Calculated properties

We ran optB88-vdW//rev-vdW-DF2 on the surface reaction H2(ad) → 2 H(ad) on Rh(111) with coadsorbed acetylacetonate (acac) at 1.3 nm⁻² (1.57 nm² cell, acac: acetylacetonate) (remark: the same calculation in rev-vdW-DF2 missed its lab check on clean surfaces' barriers; the clean surface's cell may differ in width) and found that its difference in gas-referenced transition-state energy between the covered and clean surfaces (covered − clean) is 0.01 eV.